Calculated properties

compound & case & functional & remark & segregation energy from an interstitial site in bulk NiAl (negative if bound) [eV] \\
\hline
interstitial O at the asymmetric 52.2° grain boundary (3 -4 0)/(2 -11 10) (Σ75) in CsCl-type NiAl & site ranked 2 of 141 from the most stable by a learned potential, 0.81 solute atoms per nm² & r²SCAN & not checked against measurements; counted from an added atom in the bulk, though it's lower there on a host's site; may depend on the cell's size & -1.94 \\